First-principles data

RPBE//r2SCAN+rVV10 run on hydroxylated α-cristobalite SiO2(101) (single silanols, 4.9 OH/nm²), reaction O-SiH2I* + OH → O-SiHI* + H2O (hydrogen abstraction by a radical; following O-H* + SiH2I2 → O-SiH2I* + HI; the grafted Si is bonded to one O of the surface), calculated in a cell of 1.63 square nanometers (remark: not checked against measurements; no other adsorption site was searched) finished: adsorption energy prior to reaction (negative values indicate binding) = -0.20 eV
HSE06 ΔSCF on r2SCAN+rVV10 geometries run on hydroxylated monoclinic HfO2 (-111) facet with 2.3 terminal OH and 2.3 μ-OH groups per nm², N atom (in C4H12N2Sn; bonded to 2 C and Sn, and to Hf of the surface) of the adsorbed product of the step O-H* + O-Sn(NMe2)3* → (O)2Sn(NMe2)2* + HNMe2 (earlier: Sn(NMe2)4 binds at O-H and loses NMe2 as HNMe2), at a coverage of 0.76/nm² (remark: its lab check passed, but had no case like this; the product may have lower forms) finished: E_B(N 1s) (adsorbate-free surface E_vac = 0, calibrated to one experimental line) = 403.79 eV